First-principles data

Crystal  Symmetry  System  Theory  Result
SrCa2Co3N3 (strontium calcium cobalt nitride)  No. 131  -  Boltzmann equation in r²SCAN  share of the lattice thermal conductivity that is tunnelling between modes at 300 K by the Boltzmann equation in r2SCAN 3.49 %; mean width of the phonons, as a share of their frequency, in r2SCAN at 300 K 1.0 %
LaRh3O6 (lanthanum rhodium oxide)  No. 12  -  r²SCAN  formation energy -1.62 eV/atom
IrPS  No. 31  -  r²SCAN  shear modulus 119 GPa; Young's modulus 296 GPa
Bi2Zr2O7 (bismuth zirconium oxide)  No. 19  -  r²SCAN  shear modulus 54 GPa; Young's modulus 132 GPa
intermetallic Ti2Rh5Ga  No. 55  -  r²SCAN  resistivity at 300 K 47.5 μΩ cm
Sr2Ti2O5 (strontium titanium oxide)  No. 123  -  r²SCAN+U  formation energy -3.20 eV/atom
half-Heusler LaPdBi  -  temperature: 300, bands: hse06, carriers: holes, doping: 19  strained cells' stresses (r²SCAN)  longitudinal modulus, as AMSET was given it 122 GPa
intermetallic In2Bi3  No. 220  -  r²SCAN  theoretical band gap 0.00 eV